DFT results

We ran r²SCAN on the (001) face of BaIrZnGa2 (P4/mmm) (outermost layer a half layer of BaZn, subsurface IrGa2) and found that its surface energy is 0.92 J/m². We ran r²SCAN on the (100) face of VRh (Cmmm) (outermost layer a half layer of Rh, subsurface V) and found that its surface energy is 2.61 J/m². When the (10-11) face of PtCuSn2 (P-3m1) (outermost layer a half layer of Pt, subsurface Sn) is calculated with r²SCAN, the surface energy is 1.21 J/m². We ran r2SCAN+rVV10 on the (001) face of As2S3O12 (P2_1/c) (outermost layer O, subsurface 2 O) and found that its surface energy is 0.20 J/m². We ran r²SCAN on the (120) face of wurtzite-stannite Cu2HgGeS4 (Pmn2_1) (outermost layer Ge, subsurface CuS) and found that its surface energy is 0.40 J/m². When the (001) face of CrOF (Pmmn) (outermost layer F, subsurface Cr) is calculated with r2SCAN+U+rVV10, the surface energy is 0.23 J/m². We ran r²SCAN on the (100) surface of CaMg2Ag (Cmcm) (ending in CaMg2Ag over CaMg2Ag) and found that its surface energy is 0.81 J/m². When the (101) face of RhAu2Zn3 (P4/mmm) (outermost layer Zn, subsurface Au) is calculated with r²SCAN, the surface energy is 1.33 J/m².